[TASK] a Ge dangling bond (backed by two Si and one Ge) near the interface of SiO2 on relaxed Si0.75Ge0.25(001), 0.9 Å into the Si0.75Ge0.25 from interface 1 (remark: one site in one model; the same calculation in HSE06 failed its lab check on Si and SiC): transition level above valence band of Si0.75Ge0.25 (0/-1) = 0.33 eV